Task: estimate the r2SCAN+rVV10 result for Ni5Se2Si (space group #139) (remark: metallic, and in good metals electrons carry most of the heat).
Answer: bulk/shear modulus ratio 1.34, longitudinal sound velocity 4.22 km s⁻¹, shear-wave speed cs 2.58 km s⁻¹, mean acoustic wave velocity 2.85 km s⁻¹, Debye temperature (ΘD) 353 K and minimum lattice contribution to the thermal conductivity 0.90 W/m-K

Task: estimate the DFT (r2SCAN) result for MgFeRh2 (space group P4/mmm) (remark: metallic, and in good metals electrons carry most of the heat).
Answer: bulk/shear modulus ratio 1.92, longitudinal sound velocity 5.70 km s⁻¹, shear-wave speed cs 3.16 km s⁻¹, mean acoustic wave velocity 3.52 km s⁻¹, Debye temperature (ΘD) 434 K and minimum lattice contribution to the thermal conductivity 1.1 W/m-K